Computed values

Task: estimate the DD-RSH-CAM result for Ga2Al3Sb5 [C2].
Answer: computed band gap 1.38 eV

Q: What does DFT-HSE06 give for monoclinic HgZn3S4 [Cm]?
A: The lattice constant a is 14.53 Å, the lattice constant b is 3.909 Å, the lattice constant c is 6.796 Å, the density is 5.098 g/cm³, the mean distance to the nearest neighbour is 2.374 Å and the β of the conventional cell is 117.6 °.

Q: What does optPBE-vdW give for tetragonal TaAu3Al2 [P4/mmm]?
A: The computed band gap is 0.00 eV.

Task: estimate the optB86b-vdW result for orthorhombic YCoAl2 [Cmcm] (remark: doubtful: it includes the strain energy of another functional's geometry).
Answer: formation energy -0.56 eV/atom